Calculated properties

Calculations on the reaction In(SCH3)2* + CH3SH(g) → In(SCH3)3* + H* (on O) at a top In atom (originally bonded to 5 O) on bare bixbyite In2O3(111) (1.78 nm² cell) with rev-vdW-DF2//r2SCAN+rVV10 (remark: not checked against measurements; a state may be metastable) yield a ΔE of ligand uptake of -1.26 eV.
With r2SCAN+rVV10//rev-vdW-DF2, we obtain for the reaction MoCp(CO)2(NO)* → Mo(CO)2(NO)* + (Cp)* on Mo(110) precovered with 1.7 (Cp) per nm² (supercell area of 1.75 nm²) (remark: the same calculation in rev-vdW-DF2 missed its lab check on clean surfaces' barriers; the barrier may be too high, as the path starts above the reactants' lowest state) a transition-state energy relative to the gas-phase reactant of -3.93 eV.